## Cd4TeSe3 in I-42m, temperature: 300, bands: hse06, carriers: electrons, doping: 19
strained cells' levels (r²SCAN, without spin-orbit coupling) results
CBM deformation potential E_def: 4.2 eV

## TeSe5 in C2
strained cells' levels (r²SCAN, without spin-orbit coupling) results
CBM deformation potential E_def: 3.8 eV